Formula	Case	Method	Remark	Result
amorphous-phase InGaZnO$_4$	Ga atom (bonded to 4 O; 3.90 Å from the defect) at interstitial H (charge -1; as H on metal; nearest metals Ga at 1.6 Å, Zn at 2.0 Å, Ga at 2.8 Å, In at 3.0 Å and Ga at 3.3 Å)	r²SCAN	such values missed their lab check; a learned potential made the glass; usually not the lowest form at this charge; includes a lasting rearrangement of the glass	⁷¹Ga NMR quadrupolar coupling parameter C_Q -11.0 MHz; η$_Q$ 0.32
amorphous SiO$_2$ functionalized with 4.1 Si-CH$_3$ groups per square nanometer	inhibitor layer of aniline (bound by aniline → C6H6N* + H*, opening a bond of the surface), A = 1.45 nm² per cell	HSE06-D3(BJ)//r²SCAN+rVV10	r2SCAN+rVV10 missed its lab check on layers' densities and losses; one patch of a glass that a learned potential made; sensitive to the site; the slab may have a lower form; this layer may not form	saturation coverage, until sites run out or further molecules gain over 1.2 eV less than the first 2.1 molecules per nm²